{"formula": "HCOOH adsorbed on hydroxylated monoclinic HfO2(001), with 7.6 bridging OH per nm²", "case": "coverage 0.95 per nm², reacted: split into CHO2 (on Hf) and H (on O), 1 O-H bond opened", "xc": "ωB97M-V//r2SCAN+rVV10", "remark": "not checked against measurements; other products may be lower", "reactive adsorption energy from the gas (negative if exothermic) [eV]": -1.65}